First-principles data

## melt-quenched amorphous InGaZnO4 (quench rate 270 K/ps), O atom (bonded to 2 In and 2 Zn; 3.88 Å from the defect) at an O vacancy holding one H (charge +1; as H on metal; the missing O was bonded to 2 In and 2 Ga; nearest metals Ga at 1.9 Å, In at 2.2 Å, Ga at 2.6 Å, In at 2.8 Å and In at 3.5 Å)
HSE06 on r2SCAN geometries results
remark: such values missed their lab check; a learned potential made the glass
¹⁷O quadrupolar coupling constant C_Q: -2.46 MHz